Formula, Space group, Theory, Result
Rh₃Zr₇, "P6₃mc, no. 186", DFT (r2SCAN), mean Zr Bader volume 18.2 Å^3; mean Rh Bader volume 27.2 Å^3
In₅AuSc₆, "Cmmm, no. 65", DFT (r2SCAN), mean Sc Bader volume 13.2 Å^3; mean Au Bader volume 30.9 Å^3; mean In Bader volume 30.0 Å^3
In2(TeO3)3, Pnma, DFT (r2SCAN), mean In Bader volume 11.9 Å^3; mean Te Bader volume 17.2 Å^3; mean O Bader volume 14.3 Å^3
ZnPd₃Sr₂As₄, "P-4m2, no. 115", DFT (r2SCAN), mean Sr Bader volume 18.4 Å^3; mean Pd Bader volume 20.3 Å^3; mean Zn Bader volume 15.2 Å^3; mean As Bader volume 22.1 Å^3
ScFeO₃, "P6₃/mmc, no. 194", r²SCAN+U, mean Fe Bader volume 8.4 Å^3; mean Sc Bader volume 8.5 Å^3; mean O Bader volume 13.2 Å^3
AgNa₃O₂, "Ibam, no. 72", DFT (r2SCAN), mean Na Bader volume 8.6 Å^3; mean Ag Bader volume 23.7 Å^3; mean O Bader volume 18.6 Å^3
Na₃BN₂, "P2₁/c, no. 14", DFT (r2SCAN), mean Na Bader volume 9.1 Å^3; mean B Bader volume 4.0 Å^3; mean N Bader volume 25.1 Å^3
ScLuCs₂S₄, "P-3m1, no. 164", r²SCAN+rVV10, mean Cs Bader volume 33.0 Å^3; mean Lu Bader volume 13.8 Å^3; mean Sc Bader volume 10.6 Å^3; mean S Bader volume 30.1 Å^3
BePbSi₂O₆, "C2/c, no. 15", DFT (r2SCAN), mean Pb Bader volume 23.5 Å^3; mean Be Bader volume 1.3 Å^3; mean Si Bader volume 2.8 Å^3; mean O Bader volume 15.8 Å^3
Eu2RhCuIn4, Amm2, DFT (r2SCAN), mean Eu Bader volume 20.9 Å^3; mean Rh Bader volume 23.4 Å^3; mean Cu Bader volume 18.7 Å^3; mean In Bader volume 24.9 Å^3
Sn₈Au₂Ag, "C2/m, no. 12", DFT (r2SCAN), mean Ag Bader volume 21.6 Å^3; mean Au Bader volume 25.0 Å^3; mean Sn Bader volume 25.5 Å^3
Sn₂Ag₂Ba₃, "C2/m, no. 12", DFT (r2SCAN), mean Ba Bader volume 31.3 Å^3; mean Ag Bader volume 31.7 Å^3; mean Sn Bader volume 46.3 Å^3
Ga₃Pt₃Mg, "R-3, no. 148", DFT (r2SCAN), mean Mg Bader volume 5.5 Å^3; mean Pt Bader volume 22.5 Å^3; mean Ga Bader volume 13.6 Å^3
ordered HfI₁.₅Br₁.₅, "P-62m, no. 189", r²SCAN+rVV10, mean Hf Bader volume 14.4 Å^3; mean I Bader volume 44.6 Å^3; mean Br Bader volume 38.0 Å^3
LiN₃·H₂O, "P6₃/mcm, no. 193", DFT (r2SCAN), mean Li Bader volume 3.2 Å^3; mean O Bader volume 17.8 Å^3; mean N Bader volume 13.9 Å^3; mean H Bader volume 2.1 Å^3
SrPtAl9, P63/mmc, DFT (r2SCAN), mean Sr Bader volume 19.8 Å^3; mean Pt Bader volume 38.2 Å^3; mean Al Bader volume 16.5 Å^3
Gd4VO4Se4, C2/m, DFT (r2SCAN), mean Gd Bader volume 15.6 Å^3; mean V Bader volume 9.0 Å^3; mean O Bader volume 12.0 Å^3; mean Se Bader volume 33.4 Å^3
Zr₄PTe₅, "C2/m, no. 12", r²SCAN+rVV10, mean Zr Bader volume 14.9 Å^3; mean P Bader volume 24.7 Å^3; mean Te Bader volume 36.3 Å^3
VSrBaS₄, "P2₁/m, no. 11", r²SCAN+rVV10, mean Ba Bader volume 26.9 Å^3; mean Sr Bader volume 18.8 Å^3; mean V Bader volume 10.0 Å^3; mean S Bader volume 31.4 Å^3
Au₂Ag₃Sr₈, "Cmmm, no. 65", DFT (r2SCAN), mean Sr Bader volume 25.5 Å^3; mean Ag Bader volume 47.0 Å^3; mean Au Bader volume 56.9 Å^3
Ag(O2)F, Cmcm, r²SCAN+rVV10, mean Ag Bader volume 17.8 Å^3; mean O Bader volume 11.0 Å^3; mean F Bader volume 12.0 Å^3
Pt₂Ni₃Sc₄, "C2/m, no. 12", DFT (r2SCAN), mean Sc Bader volume 10.7 Å^3; mean Ni Bader volume 16.8 Å^3; mean Pt Bader volume 26.6 Å^3
Ru₃Sc₃Pa, "R3m, no. 160", DFT (r2SCAN), mean Pa Bader volume 23.4 Å^3; mean Sc Bader volume 11.6 Å^3; mean Ru Bader volume 25.1 Å^3
NbScH₄, "P4/mmm, no. 123", DFT (r2SCAN), mean Sc Bader volume 10.2 Å^3; mean Nb Bader volume 15.1 Å^3; mean H Bader volume 6.2 Å^3